When CrNb2Te2Se4 (P1) is calculated with r²SCAN+rVV10, the Bader volume averaged over Cr sites is 12.0 Å³, the Bader volume averaged over Nb sites is 13.9 Å³, the Bader volume averaged over Te sites is 31.5 Å³ and the Bader volume averaged over Se sites is 27.3 Å³.